Simulation summary

When an O atom (bonded to 3 In and 1 Zn at 2.09 to 2.34 Å) in amorphous InGaZnO_x (In/Ga/Zn molar ratio 2/1/2) (quenched sample no. 5, free of defects) is calculated with r2SCAN (remark: such values missed their lab check; a learned potential made the glass), the ¹⁷O quadrupolar coupling constant C_Q is 2.59 MHz and the asymmetry parameter η of the electric field gradient tensor is 0.79.